{"compound": "Be3N2", "space_group": "Ia-3", "method": "DFT (r2SCAN)", "net magnetic moment μ [μB per atom]": 0.00}
{"compound": "Cd2Ge2As3P", "space_group": "C2, monoclinic", "method": "r2SCAN+rVV10", "mass density [g cm⁻³]": 5.37, "energy above the convex hull of competing phases [meV/atom]": 2, "crystal binding energy relative to isolated atoms [eV atom⁻¹]": 3.08}
{"compound": "Mn2Co3Al (01-11)", "space_group": "P-3m1, trigonal", "method": "DFT (r2SCAN)", "surface energy σ [J m-2]": 2.19}
{"compound": "RbSrI3", "space_group": "Cmcm, orthorhombic", "method": "diffusion Monte Carlo on cohesion (with LDA's fixed nodes, against r2SCAN)", "DMC correction to the cohesive energy [eV atom⁻¹]": 0.11}
{"compound": "ScCrTeO6", "space_group": "P-31c, trigonal", "method": "hybrid DFT (HSE06)", "net magnetic moment μ [μB per atom]": 0.00}
{"compound": "Mo2Te3Se", "space_group": "P3m1, trigonal", "method": "r2SCAN+rVV10", "net magnetic moment μ [μB per atom]": 0.00}
{"compound": "Fe3Co (311)", "space_group": "P4/mmm, tetragonal", "method": "DFT (r2SCAN)", "vacuum work function [eV]": 4.16}
{"compound": "Cs6Ni5F16", "space_group": "Cmce, orthorhombic", "method": "r2SCAN+U", "shear modulus G [GPa]": 16, "Young modulus [GPa]": 41}
{"compound": "Hf2Co7 (101)", "space_group": "Fmmm, orthorhombic", "method": "DFT (r2SCAN)", "surface energy σ [J m-2]": 2.42}
{"compound": "P4O3S6", "space_group": "P21/m, monoclinic", "method": "r2SCAN+D4", "shear modulus G [GPa]": 7, "Young modulus [GPa]": 18}
{"compound": "Na2ZrGe2O7", "space_group": "P-1, triclinic", "method": "hybrid DFT (HSE06)", "calculated smallest direct band-gap energy Eg,dir [eV]": 5.65}
{"compound": "BaSrMo2O6 (211)", "space_group": "Fm-3m, cubic", "method": "DFT (r2SCAN)", "vacuum work function [eV]": 3.45}
{"compound": "antifluorite Na2Te", "system": "ion: Na, by: vacancy, directions: 1", "method": "a learned potential (on structures that it relaxed and DFT didn't)", "Na vacancy migration barrier along the lowest-energy path (machine-learning potential) [eV]": 0.27}
{"compound": "Pr3OsSi", "space_group": "Fmmm, orthorhombic", "method": "DFT (r2SCAN)", "volume [Å³/atom]": 26.1}
{"compound": "ScAlCO", "space_group": "P63mc, hexagonal", "method": "r2SCAN, quasi-harmonic to first order", "αV/3 at room temperature (r2SCAN) [×10⁻⁶ K⁻¹]": 6.3, "linear thermal expansivity α averaged from 300 K to 1000 K using the r2SCAN meta-GGA [×10⁻⁶ K⁻¹]": 8.0, "r2SCAN Grüneisen parameter γ at room temperature": 1.36, "αV BT (300 K, r²SCAN) [MPa/K]": 3.43}
{"compound": "HgZn2Se3", "space_group": "Cc, monoclinic", "method": "DFT (r2SCAN)", "mass density [g cm⁻³]": 6.37, "energy above the convex hull of competing phases [meV/atom]": 11, "crystal binding energy relative to isolated atoms [eV atom⁻¹]": 2.47}